| Crystal | Symmetry | Case | Theory | Remark | Minimum optical phonon frequency ω_min at the Γ point (imaginary modes negative) [cm⁻¹] |
|---|---|---|---|---|---|
| HfIrCu | No. 63 | - | DFT (PBEsol) | - | 85.21 |
| Ag2SnTe3 | No. 36 | - | PET-MAD-S 1.6 (machine-learned potential) | - | 22.51 |
| CsY2H7 | No. 65 | - | SevenNet-l3i5 (machine-learned potential) | - | -69.48 |
| Co4RhNi | No. 187 | - | r2SCAN+rVV10 | - | 78.43 |
| Hg6SSe2Te3 | Pmm2 | - | Stillinger-Weber (force field) | - | 29.92 |
| Ta2W3Sn | No. 65 | - | PET-OMat-S (machine-learned potential) | - | 55.40 |
| Sr3CaO4 | No. 65 | - | MACE-MPA-0 (machine-learned potential) | - | 103.7 |
| SrPdZnAs2 | No. 119 | - | PET-MAD-S 1.6 (machine-learned potential) | - | 34.58 |
| MgLa3O | No. 47 | - | hybrid DFT (HSE06) | - | 62.20 |
| Ru5Mn3 | No. 139 | - | MACE-MPA-0 (machine-learned potential) | not the ground state | 110.1 |
| NbAl4 | No. 87 | - | DFT (PBEsol) | - | 192.9 |
| Ta2Cd | No. 69 | - | SG4 | - | 60.78 |
| CuInNiSn2 | No. 156 | - | MACE-MPA-0 (machine-learned potential) | - | 49.85 |
| AgIn2BiSe2 | I-4m2 | - | PET-MAD-S 1.6 (machine-learned potential) | - | 26.84 |
| CuPtAgAl | No. 216 | - | DFT (PBEsol) | - | 139.5 |
| Ba3CaRh2O8 | No. 164 | - | MACE-MPA-0 (machine-learned potential) | - | -156.9 |
| Nb2CrAg | No. 123 | - | MACE-MPA-0 (machine-learned potential) | - | 45.67 |
| ZnIn2GeAs4 | No. 121 | - | PET-OMat-S (machine-learned potential) | - | 59.18 |
| ScSbSTe2 | No. 44 | - | SevenNet-l3i5 (machine-learned potential) | - | -121.9 |
| Al2PAs | No. 156 | - | DFT (r2SCAN) | - | 67.23 |
| C10H10Br2N2 | No. 2 | - | rVV10 | - | 30.50 |
| SnPb2Si13 | P-42m | - | MACE-MPA-0 (machine-learned potential) | - | 51.87 |
| Hg4SSe3 | No. 156 | - | DFT (PBEsol) | - | 19.06 |
| C2H9N4O4As | No. 9 | 1.5 GPa | r2SCAN+D3(BJ) | - | 41.66 |
| InMoIr2 | P4/mmm | - | PET-MAD-S 1.6 (machine-learned potential) | - | 97.00 |
| Sb2TeO6 | No. 41 | - | MACE-MPA-0+D3(BJ) (machine-learned potential) | - | -61.46 |
| YTiVIr2 | No. 119 | - | PET-OMAD-S (machine-learned potential) | - | 106.5 |
| Nb2CoAl3 | No. 166 | - | hybrid DFT (HSE06) | - | 106.6 |
| HfSn3S6Se2 | No. 156 | - | PET-OMAD-S+D3(BJ) (machine-learned potential) | - | 20.39 |
| Ru3RhCo6 | No. 156 | - | MACE-MPA-0 (machine-learned potential) | - | 43.84 |
| Mn2CoNi4 | Imm2 | - | MACE-MPA-0 (machine-learned potential) | - | 83.74 |
| CO2 | P42/mnm | at 1 GPa | DFT (LDA) | - | 144.0 |